Calculated properties

amorphous HfO2 with a surface fluorine density of 6.7 nm⁻², surface Hf atom (bonded to 7 O, and to F of the adsorbate; 4.5 Å below the adsorbate-free surface's top heavy atom) beside reacted F2 (split into 2 × F (on Hf)), coverage 0.84 per nm²
functional: r²SCAN ΔSCF on r²SCAN+rVV10 geometries
remark: its lab check passed, but had no case like this; one small patch, and a learned potential made the glass; the surface is metastable, as it has a lower form; other products may be lower; less sure for a transition metal in a compound
hafnium 4f7/2 core-electron binding energy shift (ΔCEBE) from the same level in the substrate: 0.18 eV
Hf 4f7/2 initial-state shift vs. the substrate line: 0.15 eV
Hf 4f7/2 final-state shift vs. the substrate line: 0.03 eV

arsenic selenide [No. 12], Te substitutional on Se, on the 4i site with 3 As neighbours at a mean 2.62 Å
functional: r²SCAN+rVV10 with HSE06 band edges
remark: a lower state may be missing; this method missed its lab check
stable dopant charge state q (the only one): 0.00 e

Si-Si bond of the silicon cluster model SiH3-SiH3 undergoing oxidation by HO2⁻ in aqueous solution, 2 further explicit waters, etchant at 1 mol/L, an alternative to the lowest path found, multistep oxidation
functional: ωB97M-V/SMD//B3LYP-D4
remark: this method missed its lab check
effective activation Gibbs energy at 25 °C (maximum rise above the lowest preceding minimum, reactants included): 58.5 kJ mol⁻¹

a-GaZnO (Ga:Zn = 1:5), Zn atom (bonded to 4 O; 2.74 Å from the defect) at an O vacancy holding one H (charge +1; as H on metal; the missing O was bonded to 4 Zn; nearest metals Zn at 1.8 Å, Zn at 1.9 Å, Zn at 2.6 Å, Zn at 2.7 Å and Zn at 3.1 Å)
functional: DFT-r2SCAN
remark: not checked against measurements; a learned potential made the glass; without the cell's charged background, about 0.2 eV higher per unit of positive charge; with the core hole its sign may differ
Zn 1s XPS binding energy shift (initial-state approximation) referenced to the mean of all Zn sites in the defect-free film: 0.31 eV
initial-state chemical shift of the Zn 1s XPS binding energy from the same atom's defect-free value: 0.27 eV

initially bare Si(100), with buckled dimers (p(2×2)), then modified (added HCl: 1.7 per nm²), recoil ejection of SiCl from the surface, kick along the outward normal to the group SiCl as a whole, which has 3 Si-Si bonds to the surface and whose Si lies 1.94 Å below the highest atom, 1.18 nm² cell at 0 K, one trajectory after a recoil of 9.443 eV
functional: r²SCAN molecular dynamics
PE gain (t = 9.75 fs): 0.94 eV
PE gain (t = 20.26 fs): 2.75 eV
PE gain (t = 33.87 fs): 4.67 eV
PE gain (t = 49.2 fs): 5.71 eV
PE gain (t = 66.8 fs): 6.45 eV
PE gain (t = 91 fs): 6.78 eV

gallium antimonide-I, Ir substitutional on Ga
functional: DFT-HSE06
remark: an unsure finite-size correction; spin-orbit coupling matters here, and is left out; less sure for a partly filled d or f shell
acceptor level (-/0) above Ev: 0.57 eV
acceptor level (-/0) below Ec: 0.31 eV

oxygen-vacancy–nitrogen complex near the interface of Al2SiO5-capped GaN(0001), 0.8 Å into the amorphous Al2SiO5 from interface 1, the Ga face, (0001), of GaN against Al2SiO5
functional: DFT-r2SCAN
remark: one site in one model; not checked against measurements
binding energy Eb referenced to an isolated N atom, positive for a bound state, with the defect charge unchanged at +1: 3.11 eV
binding energy Eb referenced to an isolated N atom, positive for a bound state, with the defect charge unchanged at 0: 5.14 eV
energy released on binding a free N atom with the Fermi level at the bottom of the GaN conduction band: 5.87 eV

second transition state in the aqueous cleavage of the Si-N bond of Si(NH2)F2-N(SiH3)2 (a cluster model of silicon nitride) by HO2⁻ (keeping its O-O bond), 3 further explicit waters, etchant at 1 mol/L, associative path; at this point: 2 H transfers
functional: B3LYP-D4/C-PCM
internuclear distance of the scissile Si–N bond to the leaving group: 1.740 Å
imaginary frequency magnitude: 716 1/cm